r2SCAN+rVV10 gives YNi6Ge6 (10-11) (P6/mmm) (3.8 Å thick film) a work function φ of 4.6 eV.

HISS predicts that the (010) surface of Ti2NbMo3 (Amm2) (6.5 Å film) has a calculated energy gap of 0.0 eV.

r2SCAN gives La2HfZrPt2 (001) (Ibam) (9.3 Å thick film) a mean distance to the closest neighbouring atom of 2.698 angstrom, a slab thickness d between the centres of the outermost atoms of 7.400 angstrom and a minimum nearest-neighbour distance of 2.557 angstrom.

MS-B86bl predicts that a film, in (111) orientation, of VRu3 (about 9 Å thick, with zinc in place of the outermost ruthenium) has a DOS near EF (about ±0.2 eV) of 0.635 states/eV per atom.